formula	space group	theory	elastic constant C33 [GPa]	elastic constant C44 [GPa]	elastic constant C66 [GPa]
NbRh3	Pm-3m	revPBE+D3	452	214	214